DFT results

Task: estimate the GFN1-xTB (tight binding) result for NbWS₂Se₂ in P3m1 (remark: without LO-TO splitting).
Answer: highest-frequency Γ mode without LO–TO splitting 408 1/cm

Q: What does GGA-PBEsol give for MgPbF₆ in P4/mmm (at 3 gigapascals)?
A: The electronic DOS in a window of about ±0.2 eV centered on the Fermi energy is 0.308 states/eV per atom.

Task: estimate the PBE+D3(BJ) result for Te2As2S in C2/m (+1.2% biaxial strain in the (100) plane).
Answer: strain energy Es 1.896 meV per atom and half-trace of the in-plane stress tensor (compression negative) 1.101 GPa

Q: What does r²SCAN give for CoCu in P6̄m2?
A: The total magnetic moment per atom is 0.87 Bohr magnetons per atom.

Q: What does PET-OMat-S (machine-learned potential) give for VW₄Ge₃Si₇ in Cm ((100) biaxial strain, ε = -1.2%)?
A: The strain energy Es is 5.888 meV per atom and the half-trace of the in-plane stress tensor (compression negative) is -5.787 GPa.

Q: What does DFT-LDA give for ordered K₀.₅Na₁.₅Ga₃ in I4mm ((001) biaxial strain, ε = -1.5%) (remark: doubtful: the k-mesh, or the interpolation on it, may be too coarse)?
A: The electronic DOS in a window of about ±0.2 eV centered on the Fermi energy is 0.080 states/eV per atom.

Task: estimate the GGA-PBE result for Rh₃Cu₃Al₂ in R3̄m (at 4 gigapascals).
Answer: average volume per atom 13.3 Å³/atom

Task: estimate the GGA-PBEsol result for Fe2Ru2Ni in I4mm.
Answer: enthalpy of formation 0.13 eV atom⁻¹